Calculated properties

- Ca4BiTe2Br (space group I4/mmm): r²SCAN+D4 (remark: doubtful) me* 0.38 m0
- Al2Hf2O7 (space group C2/m): BLYP me* 0.67 m0
- CaLa2Te3 (space group P-3m1), +3.6% shear strain between [0001] and [1-100]: HSE03 (remark: without LO-TO splitting) top zone-centre optical mode 187 cm^-1
- CaCu2As2 (space group I4/mmm): LDA (remark: doubtful: it includes the strain energy of another functional's geometry) ΔHf -0.50 eV per atom
- Al4In2P5As (space group P3m1): mTASK me* 0.33 m0
- Al3PtTa2 (space group R-3m): HSEsol mean density of states in a window of roughly ±0.2 eV centred on EF 0.336 states/eV per atom
- Mg3CdS4 (space group Pmm2): AM05 volume per atom 23.7 Å^3/atom
- InNb (space group P2_1/m): PBEsol electron-phonon coupling parameter 0.238, electron mean free path at 300 K 9.543 nm